{"formula": "Ta replacing Al at the (112)[11̄0] STGB in θ-CuAl₂", "case": "area per solute atom of 0.83 nm²", "xc": "r2SCAN", "remark": "not checked against measurements", "segregation energy at the most stable site, relative to a substitutional site in bulk CuAl₂ (negative = favorable segregation) [eV]": -0.50}